Calculated properties

According to r2SCAN+rVV10, a pseudomorphic Zr overlayer on clean TiN(100) has a pseudomorphic biaxial strain against an fcc (100) layer at unchanged atomic volume (positive if stretched) of -6.8 %.
At the r2SCAN+rVV10 level, Ti lattice-matched in-plane to an Nb(100) substrate shows an in-plane misfit strain with respect to bcc (100) of the same atomic volume (positive in tension) of 1.3 %.
According to r2SCAN+rVV10, a pseudomorphic Ag film on monolayer WSe$_{2}$ has an epitaxial strain vs. relaxed fcc (111) of the film material (tension > 0) of 14.4 %.
According to r2SCAN+rVV10, Zn lattice-matched in-plane to an Ir(111) substrate has an epitaxial strain vs. relaxed hcp (0001) of the film material (tension > 0) of 4.5 % and a pseudomorphic biaxial strain against an fcc (111) layer at unchanged atomic volume (positive if stretched) of -0.3 %.
According to r2SCAN+rVV10, Ni lattice-matched in-plane to an Ru(0001) substrate has an epitaxial strain vs. relaxed fcc (111) of the film material (tension > 0) of 10.0 %.
At the r2SCAN+rVV10 level, a pseudomorphic Ti film on monolayer WSe$_{2}$ shows an epitaxial strain vs. relaxed hcp (0001) of the film material (tension > 0) of 12.7 %.
At the r2SCAN+rVV10 level, Pd lattice-matched in-plane to an Au(110) substrate shows an epitaxial strain vs. relaxed fcc (110) of the film material (tension > 0) of 5.4 %.
According to r2SCAN+rVV10, a pseudomorphic Rh film on monolayer WS$_{2}$ has an epitaxial strain vs. relaxed fcc (111) of the film material (tension > 0) of 18.3 %.
According to r2SCAN+rVV10, a pseudomorphic Re overlayer on clean TiC(100) has an in-plane misfit strain with respect to bcc (100) of the same atomic volume (positive in tension) of -0.8 %.
According to r2SCAN+rVV10, Ti lattice-matched in-plane to an Mo(100) substrate has an in-plane misfit strain with respect to bcc (100) of the same atomic volume (positive in tension) of -3.3 %.
According to r2SCAN+rVV10, pseudomorphic Re on bare cubic TaN(100) has an in-plane misfit strain with respect to bcc (100) of the same atomic volume (positive in tension) of 0.7 %.
At the r2SCAN+rVV10 level, Ti lattice-matched in-plane to an Ir(100) substrate shows a pseudomorphic biaxial strain against an fcc (100) layer at unchanged atomic volume (positive if stretched) of -6.4 %.
At the r2SCAN+rVV10 level, Rh lattice-matched in-plane to an Al(100) substrate shows an epitaxial strain vs. relaxed fcc (100) of the film material (tension > 0) of 5.3 %.
At the r2SCAN+rVV10 level, Zn lattice-matched in-plane to an Al(100) substrate shows a pseudomorphic biaxial strain against an fcc (100) layer at unchanged atomic volume (positive if stretched) of 3.7 %.
At the r2SCAN+rVV10 level, Pt lattice-matched in-plane to an Rh(110) substrate shows an epitaxial strain vs. relaxed fcc (110) of the film material (tension > 0) of -3.5 %.
At the r2SCAN+rVV10 level, Pt lattice-matched in-plane to an Nb(100) substrate shows an epitaxial strain vs. relaxed fcc (100) of the film material (tension > 0) of 18.7 % and an in-plane misfit strain with respect to bcc (100) of the same atomic volume (positive in tension) of 5.7 %.